DFT results

- Cd_Zn at the 180° domain wall parallel to (21-30) in hexagonal wurtzite ZnO, IDB* domain wall, kink-to-kink distance 2½ cells, step carried by the kinks already present, charge state q = 0, planar defect density of 1 per 89 Å² of wall: r2SCAN+rVV10 minimum Cd bond length at the lowest-energy domain-wall site 2.13 Å, Q_B(Cd), lowest-energy site at the wall 1.22 e, shortest bond length of Cd in the energetically favored domain 2.16 Å, q_Bader(Cd) in the preferred domain 1.21 e